Calculated properties

Task: estimate the one-shot HSE06 on r²SCAN+rVV10 orbitals and geometries result for a free-standing (001) slab of polar orthorhombic (Pca21) Hf<sub>0.5</sub>Zr<sub>0.5</sub>O<sub>2</sub> with 3 cation layers (polar axis c, Hf and Zr in alternate planes, with 1 × (F⁻ added on the positive face and O replaced by F on the negative face) per 26 Å² cell) (remark: not checked against measurements).
Answer: E<sub>surf</sub> (mean of both faces, relative to the crystal and free HF and H2O at 0 K) 1.0 J/m^2, excess energy over the bulk monoclinic (P21/c) polymorph and free HF and H<sub>2</sub>O molecules at 0 K 609.0 meV per cation, bulk energy difference ΔE, parent phase minus monoclinic (P21/c) phase 66.7 meV per cation, per-pair energy of placing charges on the bare film's surfaces by reaction with HF and elimination of H<sub>2</sub>O (negative means energetically favourable) -3.873 eV and ionization potential change ΔI compared with the bare slab (bulk valence band top to vacuum level, both faces averaged) -0.01 eV